Calculated properties

| compound | space group | case | theory | remark | enthalpy of formation [eV per atom] |
|---|---|---|---|---|---|
| ordered Zr₀.₅Hf₀.₅O₂ | No. 166 | - | LDA | - | -4.0 |
| ordered Pd₂Al₁.₅Ga₁.₅ | No. 6 | ordered, space group Pm, 61% unlike pairs | r²SCAN | - | -0.7 |
| intermetallic TaMoCo₃Cu | No. 160 | - | HSE06 | - | 0.0 |
| ordered Sn₀.₅Ge₀.₄Si₀.₁ | No. 8 | - | r²SCAN | - | 0.1 |
| CrZr₂NbN₄ (chromium zirconium niobium nitride) | No. 12 | - | BLYP | doubtful: it includes the strain energy of another functional's geometry | -1.3 |
| Mo₄IrCoSi₂ (molybdenum iridium cobalt silicide) | No. 115 | - | HSE06 | doubtful: it includes the strain energy of another functional's geometry | -0.1 |
| intermetallic RuCoCuAl | No. 99 | - | MACE-MPA-0 (machine-learned potential) | - | -0.1 |
| B₃Al₄As₆Bi | No. 44 | - | HSE06 | doubtful: it includes the strain energy of another functional's geometry | -0.1 |
| V₃GaO₈ (vanadium gallium oxide) | No. 8 | ferromagnetic | r²SCAN | - | -2.5 |
| VWO5 | C2/c | - | vdW-DF-cx | doubtful: it includes the strain energy of another functional's geometry | -2.4 |
| GaSbO₄ (gallium antimonate) | No. 12 | - | GGA-PBEsol | - | -1.6 |
| ZnPb₂SeTe₂ | No. 139 | - | OFR2 | doubtful: it includes the strain energy of another functional's geometry | -0.3 |
| HfAgGe2 | P4/nmm | - | BEEF-vdW | - | -0.2 |
| intermetallic Pt₂ZnPb₂ | No. 164 | - | PET-OMat-S (machine-learned potential) | - | -0.2 |
| CoGeSi | No. 194 | - | GGA-PBEsol | - | 0.1 |
| IrSb (iridium antimonide) | No. 216 | - | TM | - | 0.4 |
| half-Heusler ErNiBi | F-43m | - | GGA-PBEsol | - | -0.6 |
| intermetallic Fe₄Pt₃Pd | No. 47 | - | MACE-MPA-0 (machine-learned potential) | - | -0.2 |
| ordered Sn₀.₅Si₆.₅Pb | No. 111 | - | MACE-MPA-0 (machine-learned potential) | - | 0.2 |
| intermetallic Sc₄ZrAg | No. 123 | - | GGA-PBEsol | - | -0.1 |
| Ge₄Sn₂STe₅ | No. 156 | - | optB88-vdW | doubtful: it includes the strain energy of another functional's geometry | -0.2 |
| C2H3AuClN | P21/m | - | PBEsol+D3 | doubtful: it includes the strain energy of another functional's geometry | 0.0 |
| Ca2Pb3O8 | C2/m | - | GGA-PBEsol | - | -1.6 |
| AgCuCl₆ (silver copper chloride) | No. 148 | - | LDA | doubtful: it relaxed to a cell whose proportions differ from the given one's by over 8% | -0.4 |
| intermetallic Mg₂Ni₂Ga₃ | No. 12 | - | GGA-PBEsol | - | -0.4 |
| LaCuInGa2 | Imm2 | - | GGA-PBEsol | - | -0.5 |
| LuSiNO2 | Imma | - | HSE06 | - | -2.4 |
| Ta4SnC2Se | P-6m2 | - | SevenNet-0 (machine-learned potential) | - | -0.6 |
| CdHg3Te4 | Amm2 | - | MS2 | doubtful: it includes the strain energy of another functional's geometry | -0.2 |
| intermetallic HgScAu | No. 63 | - | r²SCAN | - | -0.6 |
| In₂LiSe₃I | No. 8 | - | LDA | doubtful: it includes the strain energy of another functional's geometry | -0.7 |
| HfV₃Cd₂C₂ (hafnium vanadium cadmium carbide) | No. 156 | - | MS1 | doubtful: it includes the strain energy of another functional's geometry | -0.3 |